Hf2Te3Se5 (Pm)
functional: LDA
remark: doubtful: it includes the strain energy of another functional's geometry
mixing enthalpy with respect to P4/mcc HfTe4 and P4/mcc HfSe4: 0.113 meV per atom